Simulation summary

1. hexagonal CdO (space group P6_3/mmc), (10-11) facet, 8.2 Å slab: DFT-PBEsol theoretical electronic band gap 0.48 eV [measured: bulk CdO (rock-salt, Fm-3m): band gap 0.8 eV (298 K, indirect)]
2. orthorhombic Ti2BN (space group Cmcm), (001) facet, 9.0 Å slab: DFT-HSE06 theoretical electronic band gap 0.00 eV
3. rhombohedral Hf3ZrN3 (space group R3m): DFT-HSE06 theoretical electronic band gap 0.00 eV
4. rhombohedral Sc4IrNi2 (space group R-3m), (0001) facet, 14.4 Å slab: DFT-PBEsol theoretical electronic band gap 0.00 eV
5. tetragonal RuRh2 (space group I4/mmm), (001) facet, 11.3 Å slab: MS-PBEl theoretical electronic band gap 0.00 eV
6. orthorhombic BaCa3Ge2 (space group Pmc2_1), (010) facet, 9.0 Å slab: DFT-HSE06 theoretical electronic band gap 0.46 eV
7. tetragonal PtAu5Ag4 (space group P4/mmm), (110) facet, 8.1 Å slab: DFT (LDA) theoretical electronic band gap 0.00 eV
8. rhombohedral Ta2NbIn2Se6 (space group R32), (10-11) facet, 5.1 Å slab: DFT-PBEsol theoretical electronic band gap 0.00 eV
9. monoclinic CaMg3Zn (space group P2_1/m), (010) facet, 8.5 Å slab: DFT (LDA) theoretical electronic band gap 0.00 eV
10. Sc6RuCo (space group I4/mmm), (100) surface, 4.4 Å film: DFT-HSE06 theoretical electronic band gap 0.00 eV
11. La3Ir2PtSn3 (space group P-62m), (10-10) surface, 19.4 Å film: v2-sregTM theoretical electronic band gap 0.00 eV
12. monoclinic SnSeTe (space group C2): evGW0@PBEsol theoretical electronic band gap 0.75 eV
13. Ir4Rh4Ni, (110) slab, thickness ≈ 11 Å, indices referred to the ordered cell, Zn substituted for the outermost Ir: HISS theoretical electronic band gap 0.00 eV
14. hexagonal BaCa3Pd (space group P6_3/mmc): r2SCAN+SOC theoretical electronic band gap 0.00 eV
15. tetragonal K2Ca2AsP (space group P4mm): DFT-HSE06 theoretical electronic band gap 2.21 eV
16. trigonal InAl3P2Sb2 (space group P3m1): r2SCAN+D3(BJ)+SOC theoretical electronic band gap 0.50 eV
17. tetragonal LaNi4In6 (space group I-42m), (001) facet, 14.2 Å slab: HISS theoretical electronic band gap 0.00 eV
18. orthorhombic HfCoSi (space group Pnma), (001) facet, 7.0 Å slab: DFT-HSE06 theoretical electronic band gap 0.00 eV
19. VCr (space group Cmmm), (010) surface, 10.4 Å film: mBEEF theoretical electronic band gap 0.00 eV
20. rhombohedral Y2Pd6B (space group R-3m), (0001) facet, 9.3 Å slab: r2SCAN+SOC theoretical electronic band gap 0.00 eV
21. tetragonal FeCo3Ga2 (space group P4/mmm), (110) facet, 8.0 Å slab: DFT-HSE06 theoretical electronic band gap 0.00 eV
22. monoclinic Sr2PtZn (space group P2_1/m), (100) facet, 5.8 Å slab: DFT-PBEsol theoretical electronic band gap 0.00 eV
23. monoclinic AuTlBr4 (space group C2/m), freestanding sheet, 1 layer thick: HISS+SOC theoretical electronic band gap 2.17 eV
24. monoclinic PdP2S6 (space group C2), freestanding sheet, 2 monolayers: DFT-r2SCAN theoretical electronic band gap 0.88 eV